Task: estimate the rev-vdW-DF2 on r2SCAN+rVV10 geometries result for one Mg atom on free-standing pristine monolayer InSe (remark: not checked against measurements; may not be converged; a lower state that displaces an atom of the sheet isn't counted).
Answer: barrier to pass through the sheet from its deepest site 1.07 eV